Calculated properties

| crystal | system | method | remark | (+1/0) charge transition level above the VBM of GaN [eV] |
|---|---|---|---|---|
| H_i near the Si3N4/GaN(1-100) interface | depth 0.0 Å in GaN from interface 2, N-bonded (1) at charge +1, Si-bonded (1) at charge -1 | TASK | one site in one model; one charge is only metastable; the defect moves or rebonds away from this site; the H stays a proton, with its electrons on the stack's own atoms; its depth differs with its charge; the same calculation in HSE06 missed its lab check | 3.87 |